DFT results

## NaAlF4 (Cmcm)
r2SCAN results
⟨V_Bader⟩(Na): 8.5 Å3
⟨V_Bader⟩(Al): 3.0 Å3
⟨V_Bader⟩(F): 14.6 Å3

## Zr12CuAl3 (P4/mmm)
r2SCAN results
Zr 4d PDOS at EF (states/eV/Zr atom): 1.01
Cu 3d PDOS at EF (states/eV/Cu atom): 0.18
Al 3p PDOS at EF (states/eV/Al atom): 0.23

## LaCuO2 (P6_3/mmc)
r2SCAN results
splitting of the top two valence bands: 0.00 eV

## RaAgF6 (R-3m)
r2SCAN results
C_abs/V of a small sphere in water (400–700 nm): 6.7 μm²/μm³
C_abs/V of a small sphere in water (700–1350 nm): 0.52 μm²/μm³

## LaRhIrSnP (P4/nmm)
r2SCAN results
unscreened plasma frequency: 3.53 eV
RMS Fermi velocity: 4.87 ×10⁵ m/s
product of resistivity and mean free path: 20.3 ×10⁻¹⁶ Ω m²
min. plasma freq.: 2.27 eV
max. plasma freq.: 4.01 eV
ρλ product along the best axis: 16.0 ×10⁻¹⁶ Ω m²

## C22H24N4NiO8 (P-1)
r2SCAN+rVV10 results
average Bader charge of N: -1.33 e
average Bader charge of H: 0.26 e
average Bader charge of Ni: 1.35 e
average Bader charge of C: 0.35 e
average Bader charge of O: -1.26 e

## Ti3Rh4Cu (P4/mmm)
r2SCAN results
ρλ along the worst axis: 18.4 ×10⁻¹⁶ Ω m²

## RuPt3 (P4/mmm)
r2SCAN results
real part of the dielectric function at 633 nm: -27
ε2 at 633 nm: 27

## Na2Ga2As3 (P2_1/c)
r2SCAN results
energy above the hull (EAH): 0.0 meV/atom
cohesive energy: 2.88 eV/atom
density: 4.28 g/cm³

## W2TeSe3 (Pm)
r2SCAN+rVV10 results
average Bader charge of W: 1.04 e
average Bader charge of Te: -0.28 e
average Bader charge of Se: -0.60 e

## Zn2TiO4 (Fd-3m)
r2SCAN results
average Bader charge of Zn: 1.39 e
average Bader charge of Ti: 2.24 e
average Bader charge of O: -1.25 e

## MnPaO3 (R-3c)
r2SCAN+U results
NN Mn–O separation: 2.01 Å
NN Pa–O separation: 2.28 Å

## Co3Ni (I4/mmm)
r2SCAN results
compression modulus: 217 GPa

## Y6As3TeS2 (C2/m)
r2SCAN results
volume: 24.3 Å^3/atom

## AgPS4 (P-1)
r2SCAN+rVV10 results
NN P–S separation: 2.03 Å
NN Ag–S separation: 2.37 Å

## KLi2VS4 (Ama2)
r2SCAN+rVV10 results
average Bader charge of K: 0.88 e
average Bader charge of Li: 0.88 e
average Bader charge of V: 1.58 e
average Bader charge of S: -1.05 e

## CsKThBr6 (P-31c)
r2SCAN+rVV10 results
ΔHf: -1.99 eV/atom

## Ca2Mg3Zn4 (Cmce)
r2SCAN results
NN Mg–Zn separation: 2.74 Å
NN Ca–Zn separation: 3.02 Å

## Mg8PtIn5 (I-4m2)
r2SCAN results
ρλ along the worst axis: 20.3 ×10⁻¹⁶ Ω m²

## La6NiSn2 (Fm-3m)
r2SCAN results
EFG Vzz (La): 11.6 ×10²¹ V/m²
electric field gradient asymmetry η at the lanthanum nucleus: 0.00
absolute value of eQV_zz/h at the lanthanum nucleus: 57.7 MHz
max. NQR freq. (La): 12.4 MHz
EFG Vzz (Ni): 0.00 ×10²¹ V/m²
EFG Vzz (Sn): 0.00 ×10²¹ V/m²

## C17H14S (P-1)
r2SCAN+rVV10 results
m*_DOS (electrons): 3.6 m_0
electron effective density of states (Nc) at 300 K: 1.7e+20 cm^-3
gap to the next-higher conduction band: 0.01 eV
mh*: 3.0 m_0
m*_DOS,h: 3.0 m_0
Nv at 300 K: 1.3e+20 cm^-3

## Na2LiMnF6 (P2_1/c)
HSE06 results
calculated Eg: 3.58 eV

## Ba5Ca4Mg2 (Pbam)
r2SCAN results
number of 5p electrons per barium atom in filled states: 6.0
occupied Ba 5p band centre relative to EF: -14.51 eV

## Au2SbAs (R-3m)
HSE06 results
calculated Eg: 0.00 eV

## NaSr3TaO6 (R-3c)
r2SCAN+SOC results
energy separation of the spin-split valence bands: 0.00 meV
valence-band spin-splitting constant: 0.00 eV Å
conduction band spin-splitting energy: 0.00 meV
spin-splitting parameter α of the conduction band: 0.00 eV Å

## Tl2HgPdF6 (Fm-3m)
r2SCAN results
modulus of the Pd atomic spin moment with SO coupling: 1.29 Bohr magnetons

## TiCr2Mn (F-43m)
r2SCAN results
real part of the dielectric function at 633 nm: -1.9
ε2 at 633 nm: 24

## TiNi4Cu3 (I4/mmm)
r2SCAN results
elastic stiffness constant C11: 252 GPa
elastic stiffness constant C12: 152 GPa
elastic stiffness constant C13: 172 GPa
elastic stiffness constant C33: 230 GPa
elastic stiffness constant C44: 106 GPa
elastic stiffness constant C66: 107 GPa

## HfRh2P2 (P-3m1)
r2SCAN results
unscreened intraband plasma energy: 4.77 eV
smallest principal value of unscreened ħω_p: 4.63 eV
lowest-energy plasmon: 20.76 eV
solar absorptance of an opaque sample: 46 %
T_vis of a 10 nm film: 32 %
hyperbolic bandwidth: 0.00 eV

## YAsO3 (R-3)
HSE06 results
calculated Eg: 5.63 eV

## Ca2Rh2O7 (Fd-3m)
r2SCAN results
number of 4d electrons per rhodium atom in filled states: 6.7
occupied Rh 4d band centre relative to EF: -3.94 eV
number of 2p electrons per oxygen atom in filled states: 4.9
occupied O 2p band centre relative to EF: -2.83 eV

## C14H18N2O3S (P-1)
r2SCAN+rVV10 results
ΔHf: -0.24 eV/atom